Compound, Space group, System, Method, Average DOS within approximately ±0.4 eV of the Fermi level [states/eV per atom]
Hf-Pt-Pd compound HfPt3Pd4, C2/m, "Ta dopant on a Hf site, 1 of 4 replaced", r²SCAN+rVV10, 0.761